First-principles data

crystal	space group	functional	electron effective mass for density of states calculations [m0]	effective density of states at the conduction band edge at 300 K [cm^-3]	E_CB2 − E_CB1 [eV]	valence-band hole effective mass [m0]	hole density-of-states effective mass [m0]	N_V (300 K) [cm^-3]
monoclinic C12H10O2S2	P21/c	r2SCAN+rVV10	5.3	3e+20	0.00	6.9	6.3	4e+20
triclinic C11H12N4	P-1	r2SCAN+rVV10	4.3	2.2e+20	0.08	3.7	5.6	3.3e+20
orthorhombic perovskite sodium zinc fluoride	-	r²SCAN	0.50	8.9e+18	2.49	1.9	6.0	3.7e+20
rhombohedral Mg2Ba2RbF9	R3m	r²SCAN	0.49	8.6e+18	0.41	8.7	19	2.1e+21